Computed values

compound, space group, case, functional, remark, result
Y2Ni3ZnGe4, "P-4m2, #115", "indium-on-zinc substitution, substituted fraction x = 1/4", DFT-LDA, -, DOS near E_F (about ±0.4 eV) 0.409 states/eV per atom
SrAu2SnS4(1 0 0) surface, "I222, #23", t_film = 9.7 Å, vdW-DF2, -, EA 4.54 eV
Al2NP, "Pmn21, #31", "neutral hydrogen interstitial defect, 32-atom simulation cell", LMBJ, "doubtful: the moment doesn't fit the electron count, so bands are partly filled on this k-mesh", calculated largest E_g near the Fermi energy 0.898 eV; calculated E_gap (HOMO-LUMO) 0.000 eV
SnGe4, Cm, "neutral Ge vacancy (site 3 of 8), 30-atom cell", r²SCAN, -, displacement d_max of the most displaced host atom 2.146 angstrom
In3AlN3P(11-20) surface, "P3m1, #156", t_film = 3.5 Å, r²SCAN, -, VBM depth below vacuum 5.49 eV
NiPdAuZn, "Pmmm, #47", -, PBEsol+DMFT, -, largest local d moment surviving at long times in the paramagnet 0.514 μB; maximum short-time (τ = 0) d-shell moment 0.993 μB; mass enhancement m*/m 2.650
TiPd4Al3(11-20) surface, "R-3m, #166", t_film = 10.9 Å, r²SCAN, -, work function φ 4.57 eV
BaPt3(10-10) surface, "R-3m, #166", t_film = 5.2 Å, HSE, -, work function φ 3.39 eV
LaPt2Ni3, "P6/mmm, #191", -, r²SCAN, -, transverse acoustic velocity v_T in polycrystalline form 2.303 km s⁻¹; Debye temperature (elastic) 303.6 K
Mn3Al10, P63/mmc, "Ni substituting for Al (12-fold site), 1 in 20", GGA-PBEsol, -, DOS near E_F (about ±0.4 eV) 0.524 states/eV per atom; spin polarization near the Fermi level 10.77 %; net μ_spin per cell 2.944 μB; largest local magnetic moment (spin contribution) 0.536 μB
η-Ti4Ni2O, -, "molybdenum-on-titanium substitution (16-fold site), substituted fraction x = 1/16", r²SCAN, -, DOS near E_F (about ±0.4 eV) 0.757 states/eV per atom; spin polarization near the Fermi level 19.11 %; net μ_spin per cell 8.203 μB; largest local magnetic moment (spin contribution) 0.437 μB
HfRhCuZn, "F-43m, #216", "titanium-on-hafnium substitution, substituted fraction x = 1/8", PET-MAD-S 1.6 (machine-learned potential), -, substitution energy 0.05 eV
Rb2FeI4, "P21, #4", "neutral missing iodine atom (site 1 of 4), 28-atom simulation cell, with respect to the elemental phases", r2SCAN+rVV10, doubtful: it includes the strain energy of another functional's geometry, formation energy E_f 2.77 eV
Ru4Rh3, "P63/m, #176", -, PET-OMat-S (machine-learned potential), -, min. optical phonon freq. at Γ (imag. as negative) 136.6 cm⁻¹
Sc3CuZn3Si2, "P-62m, #189", -, WC, -, DOS near E_F (about ±0.4 eV) 0.330 states/eV per atom
CrSiTe3, R-3, "sheet, 2 layers", rev-vdW-DF2, -, largest local magnetic moment (spin contribution) 3.024 μB